DFT results

MgTe [P6$_{3}$/mmc, no. 194] (at a pressure of 2 GPa) was studied in HSE06@PBE, where its theoretical energy gap equals 1.33 eV. In the lab, MgTe (phase not stated) at ambient pressure shows a band gap of 3.6 eV.